DFT results

* Ta2Pd3Se8 (Pbam), Ta_Pd, Wyckoff site 4g, x = 0.14, y = 0.28, z = 0: r2SCAN with HSE06 band edges (remark: further charges may be stable) (2+/+) charge transition level above the VBM 0.14 eV, (2+/+) charge transition level below the CBM 1.10 eV, (+/0) charge transition level above the VBM 1.19 eV, (+/0) charge transition level below the CBM 0.05 eV